DFT results

Within r2SCAN, AgZn2AlS4 (I-42m) is found to have a ΔEf of -0.94 eV/atom. A (131) slab of Hf₂TaC₂ (hafnium tantalum carbide) (C2/c) was studied in r2SCAN, where its surface energy equals 2.13 J m⁻². GeSi3O8 (P3221) was studied in r2SCAN, where its magnetic moment equals 0.00 Bohr magnetons per atom. Within r²SCAN+rVV10, Mg₂ZnO₃ (magnesium zinc oxide) (Immm) is found to have a magnetic moment of 0.00 Bohr magnetons per atom.